DFT results

crystal; symmetry; system; theory; total (electronic + ionic) dielectric constant
InScN2; R-3m; +1% equibiaxial strain in (0001), other strain components zero; PBE; 53.9
HfGeSi4N8; Pm; -; PBE; 9.6